Computed values

alpha-gallium nitride, $\mathrm{N_{i}}$–$\mathrm{Al_{Ga}}$ center, charge 0, spin 1/2, about C1 symmetry, nucleus: Ga with 4 N at 1.89 to 1.94 Å, 2.78 Å from the atom with the most spin by r2SCAN on HSE06 geometries → quadrupole coupling eQVzz/h of ⁶⁹Ga 14.5 MHz, net spin on the atom (in its Voronoi cell) 0.019 electrons